DFT results

With MACE-MPA-0+D3(BJ) (machine-learned potential), we obtain for Ag$_3$ScAl$_2$O$_6$ in #12 a cell volume per atom of 12.1 Å^3/atom.